## Y2Ge5 (space group Immm), (112) surface
r²SCAN results
workfunction: 3.86 eV

## NiSc$_2$As (space group Amm2)
r²SCAN results
net spin moment: 0.00 μB/atom

## pyrochlore Hf$_2$Gd$_2$O$_7$(211)
r²SCAN results
remark: a learned potential puts a cut that couldn't be used 0.49 J/m² lower
electron affinity (semilocal DFT): 1.94 eV
VBM depth below vacuum (semi-local functional): 5.90 eV

## MgIn2O4 (space group Imma), (110) surface
r²SCAN results
remark: may be polar
γ$_{surf}$: 1.80 J/m^2

## Mg6ScZr5N12 (space group I-4m2)
r²SCAN results
ΔH$_f$: -1.54 eV per atom

## PbBO$_3$(10$\bar{1}$4) (space group R$\bar{3}$)
r²SCAN results
γ$_{surf}$: 0.55 J/m^2

## CaLaCe2Al3SiO12 (space group C2/c)
r²SCAN+U results
theoretical density: 6.04 g/cc
decomposition energy (negative if stable): 47 meV/atom

## In8Ga6AlMoF32 (space group P1)
r²SCAN results
theoretical density: 4.86 g/cc
decomposition energy (negative if stable): 30 meV/atom
cohesive energy E$_c$: 4.14 eV per atom